First-principles data

formula & system & functional & remark & result \\
\hline
SiO$_2$/Si(001) (model 4) & Si atom (bonded to 3 Si at 2.33 to 2.36 Å; 0.0 Å from the defect's centre; 1.1 Å into the Si from the interface) at a Si dangling bond (backed by three Si, a centre of the Pb family) (charge -1; 1.1 Å into the Si from the interface) in a stack & PBEsol ΔSCF on HSE06 geometries & atoms' shifts narrowly missed their lab check; one small model of the interface; the frozen core made Si's shifts 12% too large in test molecules & ΔE$_B$(Si 2p) referenced to the mean E$_B$ inside the Si without the defect -1.36 eV; initial-state contribution to the Si 2p core-level shift relative to the mean line position inside the defect-free Si -1.38 eV; total minus initial-state Si 2p binding energy shift, both relative to the interior average of the defect-free Si 0.02 eV \\
diamond cubic silicon & (Al$_{Si}$ + Al$_{Si}$) complex, charge 0, atom: Si with 3 Si at 2.34 to 2.37 Å and 1 Al at 2.39 Å, 2.4 Å from the defect & PBEsol ΔSCF on r2SCAN geometries & such values missed their lab check; one k-point can split like atoms by about 0.3 eV; the frozen core may make Si's shifts 10 to 20% too large & change in silicon 2p binding energy from its perfect-crystal value -0.41 eV \\